Computed values

With harmonic transition-state theory on r2SCAN+rVV10//rev-vdW-DF2, we obtain for the reaction BBB* → B2* + B* on Si-terminated PtSi(011) (axes b < a < c) (remark: the same calculation in rev-vdW-DF2 missed its lab check on barriers; the surface itself rearranges; a lower minimum than the products' lies just after the saddle) a log10 of the backward rate constant in s⁻¹ (300 °C, per site at unit coverages) of 10.4. Calculations on H_i in a-In-Ga-Zn-O (In:Ga:Zn = 10:1:1) (177-atom model no. 6) with DD-PBE0 (remark: a learned potential made the glass; not checked against measurements) yield a transition level below conduction band (+1/-1, between each charge's most stable site, counting only the hydride at -1) of -0.85 eV and a transition level below conduction band (+1/-1, between each charge's most stable site) of -0.85 eV. With RPBE//rev-vdW-DF2, we obtain for the reaction CH2NC* → CH2* + CN* on Ni/Si-terminated NiSi(010) (axes b < a < c) (remark: not checked against measurements) a reaction energy (each species adsorbed separately) of -0.47 eV. Calculations on Lu8Te (P-62m) (r2SCAN structure) with HSE06 yield a product ρλ of resistivity and mean free path (constant mean free path, along a) of 48.8 ×10⁻¹⁶ Ω m², a product ρλ of resistivity and mean free path (constant mean free path, along c) of 10.8 ×10⁻¹⁶ Ω m² and a product ρλ of resistivity and mean free path (constant mean free path, from the conductivity's mean over directions) of 22.4 ×10⁻¹⁶ Ω m². Calculations on free-standing TiO2(001) (α-PbO2-type parent phase, Pbcn, No. 60, thickness of 2 cation layers) (indices in the a, b, c = 4.5, 5.5, 4.9 Å setting, adsorbate-free) with r2SCAN on r2SCAN+rVV10 geometries (remark: not checked against measurements; the film left that phase as it relaxed, and what it became depends on the search; these methods wrongly put other TiO2 phases below rutile) yield an energy relative to the bulk rutile (P42/mnm) phase of 859.9 meV per cation. Calculations on the etch step (*N)2(*NH)SiF + H2O(g) → (*N)2SiF(OH)···*NH2 (H2O adding across the Si-N back bond (to *NH); biaxially strained by -4%) on β-Si3N4(0001) slab capped with 6.0 NH2/nm² and 6.0 NH/nm² (in-plane cell area of 1.38 nm²) with HSE06-D3(BJ)//r2SCAN+rVV10 with a CCSD(T) cluster correction (remark: not checked against measurements) yield an adsorption energy before reaction (negative if bound) of -0.41 eV and a reaction energy (from the separated reactants to the product) of 0.79 eV. With PBE0-D3(BJ)//ωB97X-D3(BJ), we obtain for the gas-phase dissociative ionization e⁻ + GeMe3(NC4H8) → GeMe2(NC4H8) + CH3⁺ + 2 e⁻ (ligand: pyrrolidino) (remark: not checked against measurements) a thermochemical threshold energy at 0 K of 13.18 eV. With harmonic transition-state theory on optB88-vdW//rev-vdW-DF2, we obtain for cyclo[CCCH2CH2CH(O)CHCH2CH2]* + * → cyclo[CCCH2CH2CCH(O)CH2CH2]* + H* over Ir(211) (remark: the same calculation in rev-vdW-DF2 missed its lab check on barriers) a log10 of the forward rate constant in s⁻¹ (200 °C) of 4.1, a log10 of the forward rate constant in s⁻¹ (300 °C) of 5.7, a log10 of the forward rate constant in s⁻¹ (400 °C) of 6.8 and a log10 of the backward rate constant in s⁻¹ (300 °C, per site at unit coverages) of 5.1.